First-principles data

compound  case  method  remark  intensity-weighted average harmonic wavenumber [cm-1]  harmonic wavenumber with deuterium substituted for hydrogen [cm-1]
α-cristobalite SiO2(101) with 4.9 single silanols per nm²  band of the O-H stretch of weakly hydrogen-bonded OH bonded to Si (the higher in wavenumber of 2 such; 2 modes per cell) at the reacting site before the step O-H* + Hf(NEtMe)4 → O-Hf(NEtMe)3* + HNEtMe, 1.6 nm² cell  r2SCAN+rVV10  such values missed their lab check in r2SCAN+rVV10  3773  2747